Calculated properties

(101) surface of α-cristobalite SiO₂ with 4.9 Q³ silanols/nm², band of the bend of OH bonded to Si (one mode per cell) at the reacting site before the step Mg-O-H* + Hf(NMe2)4 → Mg-O-Hf(NMe2)3* + HNMe2 (earlier: MgCp2 binds at O-H and loses Cp as CpH, then H2O replaces the grafted group's Cp with OH, releasing CpH), 1.6 nm² surface cell by r²SCAN+rVV10 (remark: other bonds also changed, which the equation doesn't show) → fraction of the band's vibrational character from the assigned motion 69 %